Simulation summary

We ran LAK on r²SCAN geometries on a Ga atom (bonded to 4 O; 3.56 Å from the defect) at an O vacancy (charge +2; the missing O was bonded to 2 Ga and 1 Zn; nearest metals Ga at 1.6 Å, Ga at 2.4 Å, Zn at 2.8 Å, Ga at 3.4 Å and Ga at 3.6 Å) in amorphous Ga-Zn oxide (Ga:Zn = 5:1) (remark: such values missed their lab check; a learned potential made the glass) and found that its quadrupole coupling C_Q of ⁷¹Ga is 19.5 MHz. We ran r²SCAN on a Ga atom (bonded to 4 O at 1.85 to 1.88 Å) in amorphous InGaO_x (In/Ga = 1/2) (pristine structure from quench run 5) (remark: such values missed their lab check; a learned potential made the glass) and found that its quadrupole coupling C_Q of ⁷¹Ga is -11.9 MHz and its field-gradient asymmetry η is 0.32. When a Ga atom (bonded to 4 O at 1.84 to 1.91 Å) (the higher in coupling of 2 such) in amorphous In-Ga oxide (In:Ga = 1:5) (defect-free, quenched sample 8) is calculated with r²SCAN (remark: such values missed their lab check; a learned potential made the glass), the quadrupole coupling C_Q of ⁷¹Ga is 17.3 MHz and the field-gradient asymmetry η is 0.57. When a Ga atom (bonded to 4 O at 1.80 to 1.85 Å) (the lower in coupling of 2 such) in Ga2O3 (amorphous) (pristine structure from quench run 6) is calculated with r²SCAN (remark: such values missed their lab check; a learned potential made the glass), the quadrupole coupling C_Q of ⁷¹Ga is -12.2 MHz and the field-gradient asymmetry η is 0.59. When a Ga atom (bonded to 4 O at 1.80 to 1.91 Å) in amorphous GaZnO_x (Ga/Zn = 2/1) (pristine structure from quench run 4) is calculated with HSE06 on r²SCAN geometries (remark: such values missed their lab check; a learned potential made the glass), the quadrupole coupling C_Q of ⁷¹Ga is 17.9 MHz. When a Ga atom (with a share of the trapped electrons; neighbours O at 1.87, 1.87 and 1.89 Å; nearest metal Ga at 2.64 Å; 1.59 Å from the defect) at an O vacancy (charge 0; the missing O was bonded to 1 In and 2 Ga; nearest metals Ga at 1.6 Å, Ga at 1.6 Å, In at 2.3 Å, Ga at 3.5 Å and Ga at 3.8 Å) in In-Ga-Zn oxide (amorphous, 2:3:1 metal atomic ratio) is calculated with LAK on r²SCAN geometries (remark: such values missed their lab check; a learned potential made the glass), the quadrupole coupling C_Q of ⁷¹Ga is -6.8 MHz and the field-gradient asymmetry η is 0.56. When a Ga atom (bonded to 4 O; 3.19 Å from the defect) at interstitial H (charge -1; as a hydroxyl; nearest metals Ga at 2.4 Å, Ga at 2.4 Å, Ga at 2.5 Å, In at 2.6 Å and Ga at 2.8 Å) in amorphous In-Ga-Zn oxide (In:Ga:Zn = 1:4:1) is calculated with r²SCAN (remark: such values missed their lab check; a learned potential made the glass; metals trap two of the electrons, and in HSE06 such forms are almost never as stable as charge +1; includes a lasting rearrangement of the glass), the quadrupole coupling C_Q of ⁷¹Ga is 19.0 MHz and the field-gradient asymmetry η is 0.16. We ran r²SCAN on a Ga atom (bonded to 4 O at 1.85 to 1.91 Å) in In-Ga-Zn oxide (amorphous, 3:2:1 metal atomic ratio) (pristine structure from quench run 6) (remark: such values missed their lab check; a learned potential made the glass) and found that its quadrupole coupling C_Q of ⁷¹Ga is 18.7 MHz and its field-gradient asymmetry η is 0.63. When a Ga atom (bonded to 5 O; 2.54 Å from the defect) at an O vacancy with one H 2.8 Å away (charge -1; as H on metal; the missing O was bonded to 2 In and 2 Ga; the metals nearest to the vacant site are In at 1.8 Å, Ga at 1.9 Å, In at 2.2 Å, Ga at 2.5 Å and Ga at 3.6 Å) in amorphous InGaO_x (In/Ga = 2/1) is calculated with LAK on r²SCAN geometries (remark: such values missed their lab check; a learned potential made the glass; metals trap two of the electrons, and in HSE06 such forms are almost never as stable as charge +1; includes a lasting rearrangement of the glass), the quadrupole coupling C_Q of ⁷¹Ga is 20.3 MHz. When a Ga atom (bonded to 4 O; to 5 O without the defect; 2.63 Å from the defect) at an O vacancy (charge +2; the missing O was bonded to 2 Ga and 1 Zn; nearest metals Zn at 1.6 Å, Ga at 2.2 Å, Ga at 2.6 Å, Zn at 3.2 Å and Ga at 3.3 Å) in amorphous GaZnO_x (Ga/Zn = 1/1) is calculated with LAK on r²SCAN geometries (remark: such values missed their lab check; a learned potential made the glass; includes a lasting rearrangement of the glass), the quadrupole coupling C_Q of ⁷¹Ga is 15.2 MHz. We ran r²SCAN on a Ga atom (bonded to 5 O; 2.66 Å from the defect) at an O vacancy with one H 3.0 Å away (charge +1; as H on metal; the missing O was bonded to 2 In and 2 Ga; the metals nearest to the vacant site are In at 2.2 Å, Ga at 2.4 Å, Ga at 2.4 Å, In at 2.8 Å and Ga at 3.4 Å) in amorphous InGaO_x (In/Ga = 1/1) (remark: such values missed their lab check; a learned potential made the glass; the sign means little, as η is near 1) and found that its quadrupole coupling C_Q of ⁷¹Ga is 13.5 MHz and its field-gradient asymmetry η is 0.90. We ran r²SCAN on a Ga atom (bonded to 5 O at 1.87 to 2.07 Å) in In-Ga-Zn oxide (amorphous, 1:3:2 metal atomic ratio) (pristine structure from quench run 8) (remark: such values missed their lab check; a learned potential made the glass) and found that its quadrupole coupling C_Q of ⁷¹Ga is 11.5 MHz and its field-gradient asymmetry η is 0.46.